Calculated properties

compound	case	method	remark	Bader charge on C in the ground state [e]	Bader charge on C in the core-hole state, including the charge of the hole [e]	core-hole-induced increase in the adsorbate's Bader electron count (overestimates CT)	range (max − min) of C 1s shifts over like atoms in the initial-state approximation [eV]
(101) face of alpha-cristobalite SiO2 carrying 4.9 hydroxyls per square nanometre as single silanols	C atom (in C2H7HfO3; bonded to 3 H and O; one of 2 alike) of the adsorbed product of the step O-Hf(OMe)3* + H2O → O-Hf(OH)(OMe)2* + MeOH (earlier: Hf(OMe)4 monomer binds at O-H and loses OMe as MeOH), at a coverage of 0.61/nm²	r²SCAN on r²SCAN+rVV10 geometries	the product may have lower forms	0.60	-0.53	0.09	0.16